Calculated properties

crystal  case  method  Hirshfeld charge on the P atom [e]  least positive Hirshfeld charge on one methanethiolato ligand [e]  most positive Hirshfeld charge on one methanethiolato ligand [e]
gaseous P(SMe)3  name: tris(methanethiolato)phosphine  ωB97X-D3(BJ)  0.07  -0.05  -0.01